Calculated properties

With r2SCAN+rVV10, we obtain for a freestanding (11-20)-oriented film of wurtzite ZnO (P63mc, 10 cation layers thick) (Cl substituted for O at 2 Cl per O, 1 O replaced per 29 Å² on each face) (remark: not checked against measurements; rough) a triplet energy relative to the singlet of 2.9 eV.